{"formula": "Cs2RbSc9Hf6N18", "sg": "P-31m", "xc": "r²SCAN", "cell volume per atom [A^3/atom]": 13.2}
{"formula": "AgCuReCl6", "sg": "No. 148", "xc": "HSE", "theoretical band gap [eV]": 2.26}
{"formula": "PdCu2Be6", "sg": "I4/mmm", "case": "neutral Cu vacancy", "xc": "r2SCAN+rVV10", "ΔM_tot per vacancy [μ_B]": 0.00}
{"formula": "KGdCuWO6", "sg": "P21", "xc": "HSE", "theoretical smallest direct gap [eV]": 3.67, "theoretical density [g/cm³]": 6.73, "energy relative to competing phases [meV/atom]": 49}
{"formula": "HfGe2O6", "sg": "No. 15", "case": "(100)-oriented surface", "xc": "band alignment (HSE06, as a correction to r2SCAN+rVV10)", "remark": "about 0.7 eV more on a face of like energy", "minimum band offset relative to GaAs (HSE06) [eV]": 0.57, "E_CBM − E_CBM(GaAs) for the most stable facet in HSE06 [eV]": 0.57}
{"formula": "D8₈ Mn5Si3", "xc": "r²SCAN", "theoretical density [g/cm³]": 5.89, "energy relative to competing phases [meV/atom]": -60, "energy of cohesion [eV per atom]": 4.15, "electronic density of states at the Fermi level N(EF) [per eV per atom]": 0.35, "experiment": "density 6.02 g/cm³ (hexagonal, theoretical density)"}
{"formula": "CrW2N3", "sg": "No. 63", "case": "(111)-oriented surface", "xc": "r²SCAN", "surface energy γ [J/m^2]": 1.99}
{"formula": "HfTi4N", "sg": "No. 15", "case": "(11-3)-oriented surface", "xc": "r²SCAN", "surface energy γ [J/m^2]": 2.31}
{"formula": "FeReO5", "sg": "P4/n", "xc": "r2SCAN+U+rVV10", "shear modulus [GPa]": 28, "elastic modulus [GPa]": 67}
{"formula": "Ti3MoC4", "sg": "No. 194", "case": "(10-10)-oriented surface", "xc": "r²SCAN", "surface energy γ [J/m^2]": 2.54}
{"formula": "FeIn2CrO6", "sg": "R3", "case": "ion: Cu, by: interstitial, directions: 1", "xc": "a learned potential (on structures that it relaxed and DFT didn't)", "lowest barrier to long-range interstitial Cu migration from a machine-learned interatomic potential [eV]": 1.68}
{"formula": "IrBiSb", "sg": "No. 14", "xc": "r²SCAN", "shear modulus [GPa]": 69, "elastic modulus [GPa]": 172}
{"formula": "Hf2ZrC3", "sg": "P-3m1", "xc": "r²SCAN", "formation enthalpy [eV per atom]": -1.05}
{"formula": "PdCu3", "sg": "No. 139", "case": "(112)-oriented surface, sites: 1", "xc": "RPA, on RPBE's structures", "ΔE_H* (RPA) [eV]": -0.32}
{"formula": "Bi5InO6(NO3)4F2", "sg": "No. 3", "case": "(001)-oriented surface", "xc": "HSE06, as a correction to r2SCAN+rVV10", "ionization energy I from DFT-HSE06 [eV]": 8.98, "electron affinity χ of the lowest-energy surface calculated with HSE06 [eV]": 5.14}
{"formula": "BaSc2Se4", "sg": "No. 63", "xc": "GGA-PBEsol", "cell volume per atom [A^3/atom]": 24.9}
{"formula": "Cd2TeO5", "sg": "No. 63", "case": "(010)-oriented surface", "xc": "r²SCAN", "surface energy γ [J/m^2]": 0.72}
{"formula": "TiPt5Si", "sg": "I4/mmm", "xc": "r²SCAN", "B0 [GPa]": 245}
{"formula": "CuTaWO6", "sg": "No. 113", "case": "(001)-oriented surface, on: cation", "xc": "r2SCAN+U", "Ead of H2O on a metal(loid) cation [eV]": -0.53, "Ead of NH3 on a metal(loid) cation [eV]": -0.84, "relative energy of adsorption ΔEad(H2O) − ΔEad(NH3) at a surface metal or metalloid ion [eV]": 0.31}
{"formula": "Zr3Re5Os", "sg": "R-3", "xc": "r²SCAN", "shear modulus [GPa]": 73, "elastic modulus [GPa]": 201}
{"formula": "Ga3AlO6", "sg": "I41/amd", "xc": "HSE", "formation enthalpy [eV per atom]": -2.19}
{"formula": "silver metasilicate", "sg": "No. 15", "case": "(001)-oriented surface", "xc": "r²SCAN", "surface energy γ [J/m^2]": 0.54}
{"formula": "CoIn2S4", "sg": "No. 227", "xc": "r2SCAN+rVV10", "shear modulus [GPa]": 33, "elastic modulus [GPa]": 87}
{"formula": "β-cadmium diphosphide", "xc": "r2SCAN+rVV10", "net magnetic moment μ [μB/atom]": 0.00}